We ran r2SCAN meta-GGA on a Zn atom (bonded to 3 O; 1.56 Å from the defect) at an O vacancy (charge 0; the missing O was bonded to 1 In and 2 Zn; nearest metals Zn at 1.6 Å, In at 1.8 Å, Zn at 2.1 Å, Zn at 3.8 Å and In at 4.0 Å) in a-InGaZnO4 (low density, 5.24 g/cc) (remark: not checked against measurements; a learned potential made the glass; with the core hole its sign may differ) and found that its initial-state Zn 1s core-level binding energy shift relative to the Zn average in the defect-free film is 0.82 eV and its defect-induced initial-state shift in the Zn 1s binding energy of the same atom is 0.62 eV.